GaNiV (P-6m2, #187), (11-20) surface plane, 10.1 Å thick film by PBEsol -> work function 4.81 eV
F8NiPd2 (C2/m, #12), (100) surface plane, 13.4 Å thick film by HSE06 (remark: not the ground state; doubtful) -> work function 7.42 eV
CoCuPt2, (110)-oriented film, thickness ~8 Å, Al replacing the outermost Co atoms by HSE06 (remark: doubtful) -> work function 4.93 eV
InRhY (P-62m, #189), (10-10) surface plane, 6.4 Å thick film by r²SCAN -> work function 3.25 eV
UPd2Ge2 (I4/mmm), (100) surface, 8.2 Å film by r²SCAN (remark: not the ground state) -> work function 4.12 eV
Pt3Ti2 (Cmcm, #63), (010) surface plane, 9.5 Å thick film by HSE06 -> work function 4.60 eV
AgAuCaIn (F-43m, #216), (110) surface plane, 4.9 Å thick film by LDA -> work function 3.42 eV
Mg3Sc3Y, (0001)-oriented film, slab thickness of about 13 Å, surface indexed in the ordered cell by mBEEF -> work function 3.80 eV
C2Nb4PSn (P-6m2, #187), (11-20) surface plane, 4.9 Å thick film by r²SCAN -> work function 3.86 eV
NiPSc (Pnma, #62), (001) surface plane, 3.5 Å thick film by WC -> work function 2.27 eV
Mn8N, (111)-oriented film, thickness ~8 Å, Ni replacing the outermost Mn atoms by PBEsol -> work function 5.20 eV
AsFeMn2 (F-43m, #216), (110) surface plane, 8.0 Å thick film by r²SCAN (remark: doubtful) -> work function 4.39 eV